Formula, Space group, System, measured, Method, Remark, Result
CoGe₂, Cmce, -, -, linear response in r²SCAN, -, λ_e-ph 0.23
MgSnO₂F₂, Pca2₁, -, -, "r²SCAN, harmonic", -, "highest frequency in the r²SCAN phonon dispersion 766 cm⁻¹; lowest cell-doubling phonon frequency (r2SCAN, negative if imaginary) 55 cm⁻¹; ratio of upper to lower edge energy of the lowest-energy phonon gap with the r2SCAN meta-GGA (taken as 1 if gapless) 1; single-axis r.m.s. atomic displacement √⟨u²⟩ of Sn at T = 0 K (r2SCAN meta-GGA) 0.03 Å; average vibrational frequency of Sn (r2SCAN) 217 cm⁻¹; Sn-sublattice mean force constant at the r2SCAN level 454 N/m"
CoNiBe2, Fm-3m, spin-orbit: if heavy, -, r2SCAN, -, "300 K resistivity of 8-nm-wide square nanowires from r2SCAN, corrected for spin-orbit interaction where applicable 13.6 μΩ·cm"
Tb₂MnO₄(PO₄), I4̄m2, -, -, r²SCAN+rVV10, 4f moments left out; the magnetic order is undecided, net spin moment 0.2 μB/atom
AlIr₂V₃O₁₂, Imm2, -, -, r²SCAN+U, -, density ρ 5.91 g/cm^3; E_hull (compound itself excluded from the hull) 55 meV atom⁻¹
NaAlTe₂, I4/mcm, -, -, r2SCAN, -, optical dielectric constant calculated with r2SCAN 6.62
Rb2Mg6O7, P42/mnm, -, -, HSE06, -, theoretical minimum direct band gap 3.64 eV; density ρ 3.21 g/cm^3; E_hull (compound itself excluded from the hull) 255 meV atom⁻¹
HfOSe, P2₁3, -, -, r2SCAN, -, density ρ 9.28 g/cm^3; E_hull (compound itself excluded from the hull) 65 meV atom⁻¹; cohesive energy per atom 6.52 eV per atom
KCd₂GaTe₄, I4̄2m, -, -, HSE06+D3, -, theoretical energy band gap 0.7 eV
CaHgTi2O6, P42212, -, -, "Meep, on r²SCAN with the gap of HSE06", -, flat-lens zone efficiency at λ = 633 nm 55 %
DyScRhAg, F4̄3m, -, -, PBEsol, 4f levels left out, theoretical energy band gap 0.0 eV
Ca₂Sn, Pnma, -, -, r2SCAN, -, bulk modulus K 33 GPa
LiMgGa, Pnma, -, -, r2SCAN, -, net spin moment 0.0 μB/atom
Tl₄RaSe₇, Pc, -, -, r²SCAN+rVV10, -, volume per atom 32 Å3/atom
CoGe, P63/mcm, -, -, r2SCAN, -, E_f -0.1 eV per atom
NbVN, P4/nmm, -, -, PBEsol, -, bulk modulus K 285 GPa
Bi₃Ti₃O₁₁, Pn3̄, (111) face, -, PBEsol, -, γ_surf 0.8 J/m^2
wadeite-type Tl₂TiSi₃O₉, -, -, -, r2SCAN, -, E_f -2.7 eV per atom
NaCuO2, Pnma, temperature: 300, -, r²SCAN+U, -, "four-phonon scattering fraction for heat-carrying modes at 300 K from the Boltzmann transport equation with r2SCAN+U 13.5 %; phonon mean free path at 50% cumulative lattice thermal conductivity at 300 K (BTE, r2SCAN+U) 11.9 nm"
chalcopyrite CdGeAs2, I-42d, -, band gap = 0.54 eV (298 K), QSGW, -, theoretical energy band gap 0.7 eV
LaTa2O6, Pnma, -, -, "r²SCAN, from the optical spectrum", -, free-carrier plasma energy 2.34 eV
YTcB₂, Pnma, -, -, r2SCAN, -, E_f -0.6 eV per atom
RuB₄, P4₂/nmc, -, -, HSE06, -, theoretical energy band gap 2.4 eV
Tm₅Pb₃Ge, P6₃/mcm, -, -, PBEsol, -, G-modulus 45 GPa; Young's modulus 112 GPa